r2SCAN meta-GGA predicts that interstitial F at the 30° Shockley partial in Si [Fd-3m] (Burgers vector 1/6⟨112⟩, line along ⟨110⟩, glide plane (111), core structure: glide set, with its core atoms paired along the line, one defect per 15.4 Å of line) (remark: not checked against measurements) has a transition level above the bulk valence band (+1/-1, at the core) of 0.27 eV and a transition level above the bulk valence band (+1/-1, in the bulk) of 0.56 eV.